DFT results

## octafluorocyclobutane adsorbed on a free monolayer of MoS2, with one top S in 16 missing, molecularly adsorbed at 0.72 per nm²
r2SCAN+rVV10 results
minimum nonbonded F(ads)···Mo(surf) distance: 3.83 Å

## hexafluoroacetylacetone (enol) adsorbed on bare α-MoO3(010), molecularly adsorbed at 0.77 per nm²
r2SCAN+rVV10 results
minimum nonbonded F(ads)···Mo(surf) distance: 3.49 Å
largest change in d(C–F) from the free to the adsorbed molecule: 0.015 Å